Computed values

According to r2SCAN, triclinic Mg₃Hf₄Zr₂ [P1̄] has a unit-cell parameter a of 5.553 Å, a unit-cell parameter b of 5.558 Å, a c of 7.912 Å, a D_calc of 7.821 g/cm3, a mean nearest-neighbor separation of 3.086 Å and a minimum distance from Mg to its nearest neighbors of 3.195 Å.
According to PBEsol, trigonal HfVW [P3m1] (using the TiVW cell parameters) has a (ρλ)_ab of 6.760 10⁻¹⁶ Ω m² and a ρλ along the c-axis of 5.776 10⁻¹⁶ Ω m².
At the r2SCAN level, rhombohedral BaPd₂Sb [R3̄m] shows a (ρλ)_ab of 12.33 10⁻¹⁶ Ω m² and a ρλ along the c-axis of 471.3 10⁻¹⁶ Ω m².
According to PBEsol, cubic potassium cesium antimonide ((001)-plane biaxial strain: -2%) has an E_strain of 2.443 meV atom⁻¹ and an avg. in-plane stress (+ = tension) of -0.495 GPa.
According to r2SCAN, tetragonal ordered Ba₀.₅Sr₀.₅La₂CdO₅ [I422] (using the BaSrLa₄Zn₂O₁₀ cell parameters) (remark: without LO-TO splitting) has a highest optical phonon frequency at Γ of 691 cm^-1.
According to r2SCAN, zinc-blende magnesium selenide [F4̄3m] has an average volume per atom of 26.2 Å3/atom.
According to HSE06, monoclinic TaMoW₂ [P2/m] has a ΔH_f of -0.09 eV atom⁻¹.
At the r2SCAN level, CuInGeS4 [I-4] shows a long-wavelength index of refraction (isotropic average) of 2.583.